Task: estimate the r2SCAN+rVV10 with HSE06 band edges result for a film of cubic SrO (100) on tetragonal BaTiO3 (100).
Answer: hole barrier from SrO into BaTiO3 0.178 eV and electron barrier from BaTiO3 into SrO 1.67 eV

Q: What does r2SCAN+rVV10 with HSE06 band edges give for a film of tetragonal CuInS2 (101) on orthorhombic YCuS2 (100)?
A: The hole barrier from CuInS2 into YCuS2 is 0.645 eV and the electron barrier from YCuS2 into CuInS2 is -0.818 eV.

Q: What does DFT (r2SCAN) give for Lu2AgGa3 (10-11) [P3m1]?
A: The E_surf is 1.36 J/m^2.

Q: What does DFT (r2SCAN) give for FeB-type YPt [Pnma]?
A: The net magnetization is 0.00 μB/atom.